Crystal	Symmetry	Case	Theory	Theoretical largest energy gap near the Fermi level [eV]	Theoretical gap between the highest occupied and lowest unoccupied levels [eV]
MgZnSiO4	Cm	gallium substituting for silicon (site 1 of 2), substituted fraction x = 1/4	DFT (PBEsol)	2.193	0.000